- Si(111) surface with each topmost Si atom capped by one CH$_{3}$, N atom (in N2O; bonded to N and O) of reacted N2O (turned into CH3N2O (with CH3 from the slab, on Si)), surface coverage 0.87 nm⁻²: r2SCAN+rVV10 (remark: other products may be lower) internuclear distance of the nitrogen-nitrogen bond 1.22 Å, nitrogen–oxygen bond length 1.44 Å, vertical distance above the highest heavy atom of the adsorbate-free surface 0.5 Å
- bare GaN(10-10), N atom (bonded to N, and to N of the surface) of intact adsorbed N2O, coverage 1.01 per nm²: r2SCAN+rVV10 internuclear distance of the nitrogen-nitrogen bond 1.24 Å, N–N(surface) bond distance 1.45 Å, vertical distance above the highest heavy atom of the adsorbate-free surface 1.3 Å